First-principles data

Pb2LiSbS4 (Imma) by DFT (r2SCAN) => Pb 6s partial density of states at the Fermi level per eV per Pb atom 0.00, Pb 6p partial density of states at the Fermi level per eV per Pb atom 0.003, Sb 5s partial density of states at the Fermi level per eV per Sb atom 0.001, Sb 5p partial density of states at the Fermi level per eV per Sb atom 0.006, S 3p partial density of states at the Fermi level per eV per S atom 0.001
V3Nb2Ag15S20 (P-42m) by r2SCAN+rVV10 => compression modulus 27 GPa
MnHfTaO6 (P42nm) by r2SCAN+U => conduction-band effective mass parallel to the ab plane 29 m_e, electron effective mass along [001] 43 m_e
MgCu2GeSe4 (I-42m) by r2SCAN shifted to the HSE06 gap => calculated excess of the optical onset over the energy gap 0.03 eV, direct absorption onset at α = 10 μm⁻¹ 2.04 eV, absorption coefficient at 589 nm from direct transitions 12 per μm, maximum theoretical PV efficiency for a 0.5-micrometer-thick absorber (direct absorption only) 31.8 %
VNb2TaTe8 (R3m) by r2SCAN+rVV10 => (ρλ)_max (worst transport axis) 170 ×10⁻¹⁶ Ω m², current spin polarisation P -24 %
Co2NbB4 (Immm) by DFT (r2SCAN) => ε2^inter(0.5 eV) 40, ε2^inter(0.75 eV) 29, ε2^inter(1 eV) 21, ε2^inter(1.25 eV) 28, ε2^inter(1.5 eV) 26, ε2^inter(2 eV) 23
ordered CrAs0.75P0.25 (Pmm2) by DFT (r2SCAN) => Cr 3d partial density of states at the Fermi level per eV per Cr atom 0.48, As 4s partial density of states at the Fermi level per eV per As atom 0.012, As 4p partial density of states at the Fermi level per eV per As atom 0.14, P 3p partial density of states at the Fermi level per eV per P atom 0.13
Na3OsN3 (Cmcm), 189Os Mössbauer spectrum by DFT (r2SCAN) => Os isomer shift relative to a ¹⁸⁹Ir source -4.18 mm/s
Zn3Sc2La (P4/mmm) by DFT (r2SCAN) => average volume of lanthanum atoms by Bader partitioning 24.8 Å3, average volume of scandium atoms by Bader partitioning 12.6 Å3, average volume of zinc atoms by Bader partitioning 25.0 Å3
AlRh2Sc3 (P4/mmm) by DFT (r2SCAN) => ε2^inter(0.5 eV) 37, ε2^inter(0.75 eV) 29, ε2^inter(1 eV) 28, ε2^inter(1.25 eV) 29, ε2^inter(1.5 eV) 23, ε2^inter(2 eV) 16
AuPd3La2P4 (P-4m2) by DFT (r2SCAN) => bare intraband plasma frequency ħω_p 3.46 eV, minimum principal-axis bare plasma energy ħω_p,min 2.54 eV, lowest plasmon energy ħω_pl 15.84 eV, solar energy absorption of an opaque layer 48 %, T_lum (film thickness 10 nm) 30 %, width of the energy range where the principal components of Re ε differ in sign 0.00 eV
Hf2WAu (P4/mmm) by DFT (r2SCAN) => mean atoms-in-molecules (AIM) charge on Hf 1.39 e, mean atoms-in-molecules (AIM) charge on W -1.29 e, mean atoms-in-molecules (AIM) charge on Au -1.49 e
U2CrN3 (Immm) by hybrid DFT (HSE06) => calculated energy band gap 0.00 eV
YPd9Al2 (P4/mmm) by DFT (r2SCAN) => mean atomic volume 15.4 Å³ per atom
C21H14N2O2 (P-1) by r2SCAN+rVV10 => C–H nearest-neighbor distance 1.08 Å, O–N nearest-neighbor distance 1.23 Å, C–N nearest-neighbor distance 1.29 Å, first-neighbor distance r(C–C) 1.36 Å
PaNiCsTe3 (P21/m) by r2SCAN+rVV10 => μ_0M_s 0.005 T, electron spin polarisation at εF 66 %
EuTe (Pm-3m) by r2SCAN+rVV10 => mean atoms-in-molecules (AIM) charge on Eu 1.36 e, mean atoms-in-molecules (AIM) charge on Te -1.36 e
Fe3CoAs8 (P2/m) by DFT (r2SCAN) => local magnetic moment on Co 0.64 Bohr magnetons
PtSc2Si (Amm2) by DFT (r2SCAN) => Sc 3d partial density of states at the Fermi level per eV per Sc atom 0.49, Pt 5d partial density of states at the Fermi level per eV per Pt atom 0.14, Si 3p partial density of states at the Fermi level per eV per Si atom 0.39
Be2ZnSrF8 (C2/m) by DFT (r2SCAN) => Zn 3d electron count per atom (filled states) 10, centre of gravity of the occupied Zn 3d states with respect to the top of the valence band -2.37 eV, F 2p electron count per atom (filled states) 5.7, centre of gravity of the occupied F 2p states with respect to the top of the valence band -2.36 eV
Ag2Te2Se3 (P-1) by r2SCAN+rVV10 => optical dielectric constant (real part, 633 nm) -8.8, imaginary part of the dielectric function at 633 nm 26
Zr4ScP5 (I4/mmm) by DFT (r2SCAN) => L* value 66, CIELAB a* 0.00, b* value -3, C* (CIELAB color) 3
Ga2Zn3La (C2/m) by DFT (r2SCAN) => average volume of lanthanum atoms by Bader partitioning 23.4 Å3, average volume of zinc atoms by Bader partitioning 16.6 Å3, average volume of gallium atoms by Bader partitioning 20.1 Å3
Y6P2Te3Se (C2/m) by r2SCAN+rVV10 => Y–P nearest-neighbor distance 2.73 Å, Y–Se nearest-neighbor distance 2.87 Å, Y–Te nearest-neighbor distance 3.07 Å